Within MACE-MPA-0 (machine-learned potential), MgHg4STe4 in I-4m2 (-1.5% biaxial strain in the (001) plane) is found to have a minimum optical phonon frequency ω_min at the Γ point (imaginary modes negative) of 20.86 cm-1.
La2Ir2Ni in Immm (+4.5% biaxial strain in the (001) plane, other dimensions held) was studied in PET-OMat-S (machine-learned potential), where its minimum optical phonon frequency ω_min at the Γ point (imaginary modes negative) equals 53.20 cm-1.
ordered Ba0.8Ca0.2Se in No. 166 (sheared by +2.25% between the [0001] and [1-100] axes) was studied in TM, where its theoretical minimum direct energy gap equals 2.156 eV.
Within PBEsol+D3(BJ), Rb4HCl2Br in No. 10 (+1% [100] uniaxial strain) is found to have a V/N of 32.9 A^3/atom.
ordered Mg0.5Cd0.5Te in No. 160 was studied in DD-r²SCANH, where its theoretical band gap equals 2.55 eV.
Within r2SCAN, MgHg3ZnTe5 in R3m (+2.4% uniaxial strain along [11-20], other dimensions held) is found to have a minimum optical phonon frequency ω_min at the Γ point (imaginary modes negative) of 17.17 cm-1.
Within optB88-vdW, In3GaTeSeS2 in No. 6 is found to have a directionally averaged hole effective mass (harmonic mean) of 0.630 m_e and a mixing energy relative to In3GaTeS3 and In3GaTeSe3 in the Pm structure of -3.922 meV/atom.
Within HISS, W2Mo2SSe7 in No. 156 is found to have a theoretical minimum direct energy gap of 1.021 eV.
Within HSE06, InGa3N3As in No. 156 (with the lattice vectors of InAl3N3As) is found to have a theoretical band gap of 0.00 eV.
K2SiAs2 in Ibam was studied in r2SCAN, where its V/N equals 29.6 A^3/atom.
Within LDA, PtAu in No. 51 is found to have a DOS within ~0.2 eV of E_F of 0.808 states/eV per atom and an avg. Fermi velocity v_F of 4.353 10⁵ m/s.
Zr2RuIn in No. 123 (under an applied pressure of 16 GPa) was studied in TPSS, where its theoretical band gap equals 0.00 eV.
V6RuMo in No. 123 was studied in rMS-RPBEl, where its DOS within ~0.2 eV of E_F equals 0.976 states/eV per atom.
Within HSE06+BSE, YSc3O6 in No. 148 is found to have an E_B of the lowest-lying direct exciton of 0.706 eV, a lowest dipole-allowed exciton energy of 5.227 eV and a 589 nm refractive index with excitonic contributions included of 2.099.
Within SevenNet-l3i5 (machine-learned potential), Mn2CoGa in No. 216 is found to have a minimum optical phonon frequency ω_min at the Γ point (imaginary modes negative) of 18.69 cm-1.
ZnSnSSe in No. 10 was studied in PBEsol, where its Hill-averaged shear modulus G_H equals 24.27 GPa, its E_VRH equals 65.26 GPa, its maximum zone-centre vibrational frequency of the computational cell equals 211.0 cm-1, its polycrystalline Poisson's ratio ν (Hill average) equals 0.344, its isotropic aggregate V_P equals 4.175 km/s and its polycrystalline transverse sound velocity equals 2.034 km/s.